DFT results

## triclinic BaAlGaO4 in #1
PBEsol results
bulk modulus: 78 GPa